First-principles data

r²SCAN+rVV10 with HSE06 band edges gives Na3OCl(100) (Pm-3m) deposited on InGaSb2(100) (P-4m2) [zincblende (110)], coincidence cell 4 a VBM of Na3OCl relative to InGaSb2 of -2.60 eV and a CBM of Na3OCl relative to InGaSb2 of 0.945 eV.